{"formula": "initially clean W(110) surface with Cl at a coverage of 1.2 × 10¹⁴ cm⁻²", "case": "recoil ejection of WCl from the surface, kick along the outward normal to the group WCl as a whole with ligands that it shared with its neighbours, which has 10 W-W and 2 Cl-W bonds to the surface and whose W lies 1.91 Å below the highest atom, 0.85 nm² cell at 0 K", "xc": "r²SCAN molecular dynamics", "remark": "not checked against measurements", "estimated outward kinetic energy Ek retained by WCl after ejection by a recoil of 11.95 eV [eV]": 0.05, "estimated outward kinetic energy Ek retained by WCl after ejection by a recoil of 12.61 eV [eV]": 0.67, "estimated outward kinetic energy Ek retained by WCl after ejection by a recoil of 15.4 eV [eV]": 3.59}